| Compound | System | Functional | Remark | Hf contribution to the conduction band minimum [%] | CBM spin splitting (minority − majority) [eV] |
|---|---|---|---|---|---|
| GaAs (F-43m) with Hf on 3.12% of the Ga sites (6.9×10²⁰ cm⁻³) | periodic array of neutral dopants, at the undoped r2SCAN lattice, no spin-orbit coupling | r2SCAN meta-GGA | not checked against measurements; dopant states pin the Fermi level, so the carrier count is an estimate | 0.1 | 0.008 |